## K3Rb5Pd4S4Se4 [P1]
mBEEF results
remark: doubtful: it includes the strain energy of another functional's geometry
excess enthalpy over a mechanical mixture of Cm Rb2PdSSe and Cm K2PdSSe: 3.645 meV atom⁻¹